DFT results

We ran HSE06 on rutile HfO2 (P42/mnm) and found that its calculated Eg is 5.7 eV. As measured, HfO2 (phase not stated) has a band gap of 5.8 eV. When NbFe2 (I4/mmm) is calculated with r2SCAN, the calculated Eg is 0.0 eV. We ran HISS on V2AlC MAX phase (+4.5% [1-100] uniaxial strain) and found that its calculated Eg is 0.0 eV. Measurements on unstrained V2AlC (MAX phase, P63/mmc) find a band gap of 0 eV (a metal, no gap). We ran r2SCAN on Fe3Ge (iron germanide) (Pm-3m) (-1% [111] uniaxial strain) and found that its lowest ω_opt(Γ) (< 0 if imaginary) is 195.6 1/cm. When PrNiSi2 (praseodymium nickel silicide) (Amm2) is calculated with MACE-MPA-0 (machine-learned potential), the atomic volume is 21 Å³/atom. When TiNb3Mo2C3 (titanium niobium molybdenum carbide) (P3m1) is calculated with LDA, the average DOS within approximately ±0.2 eV of the Fermi level is 0.539 states/eV per atom. When In6NP5 (P3m1) is calculated with PET-MAD-S 1.6 (machine-learned potential), the shear modulus (VRH average) is 32.51 GPa, the Young's modulus (Voigt–Reuss–Hill average) is 84.56 GPa, the single-crystal elastic constant C11 is 118.5 GPa, the single-crystal elastic constant C12 is 48.90 GPa, the single-crystal elastic constant C13 is 39.87 GPa and the single-crystal elastic constant C33 is 142.2 GPa. We ran PBEsol+SOC on Ni7Hg (Fm-3m) and found that its magnetization M is 0.4 μB/atom. We ran SevenNet-0 (machine-learned potential) on Ta5Rh2 (I4/mmm) and found that its formation energy from the elements is -0.3 eV atom⁻¹. When Nb2HgCl6 (niobium mercury chloride) (C2/m) is calculated with HSE06+D3(BJ), the shear modulus (VRH average) is 11.91 GPa, the Young's modulus (Voigt–Reuss–Hill average) is 30.78 GPa and the Poisson's ratio (Voigt–Reuss–Hill average) is 0.291. When InAl4P4Sb (R3m) (+3% [11-20] uniaxial strain) is calculated with HSE06, the calculated Eg is 0.7 eV. When InScO2 (indium scandium oxide) (R-3m) is calculated with HSE06, the bulk modulus is 125 GPa.